First-principles data

heavily Mg-doped GaAlAs2 (P-4m2) with 3.12% substitution on the Al sublattice (3.4×10²⁰ cm⁻³) (atomically ordered alloy, neutral dopants on a regular lattice, r2SCAN cell of the dopant-free crystal, SOC off) was studied in DFT-r2SCAN (remark: not checked against measurements), where its number of delocalised holes introduced per dopant equals 1.